- stibnite (Sb2S3): PBE+D3 second-order elastic constant C33 61.5 GPa, second-order elastic constant C44 34.6 GPa, second-order elastic constant C66 9.9 GPa